Crystal & Space group & Functional & Remark & Energy of mixing ΔE$_{mix}$ (reference states: Li$_2$YScSe$_4$ and Li$_2$YScS$_4$, both in space group P2/m) [meV per atom] \\
\hline
monoclinic Li$_2$YScSe$_3$S & Pm, monoclinic & HSE06 hybrid DFT & doubtful: it includes the strain energy of another functional's geometry & 2.240 \\
monoclinic Li$_2$YScSe$_2$S$_2$ & P2/m, monoclinic & BLYP & - & 2.111 \\